{"compound": "monoclinic CrHfTe4", "space_group": "P2/m", "method": "r2SCAN+rVV10", "remark": "the magnetic order is undecided", "net moment [μB per atom]": 0.44}
{"compound": "Zn7FeGaO10", "space_group": "R3m", "method": "r2SCAN+U", "net moment [μB per atom]": 0.00}
{"compound": "rhombohedral MgAl2TeSe3", "space_group": "R3m", "method": "r2SCAN+rVV10", "net moment [μB per atom]": 0.00}
{"compound": "tetragonal NdPd3H4", "space_group": "P-42_1m", "method": "r2SCAN+rVV10", "remark": "4f moments left out", "net moment [μB per atom]": 0.00}